Computed values

[HISS] Rh₃PtGa₂ [No. 10], +3% biaxial strain in the (001) plane: cell volume per atom = 14.2 A^3/atom